WNb₂Mo₃Co₇ in No. 160, -0.75% (11-20) biaxial strain
functional: PBEsol
net moment: 0.13 μB/atom

NaCoCl₃ in No. 63, (001) plane strained biaxially by +1.6%, remaining dimensions unchanged
functional: PBEsol
net moment: 0.60 μB/atom

LaFeSe₃ in No. 160
functional: PBE
net moment: 0.00 μB/atom

CuMnCrF₆ in No. 163
functional: r²SCAN
net moment: 0.89 μB/atom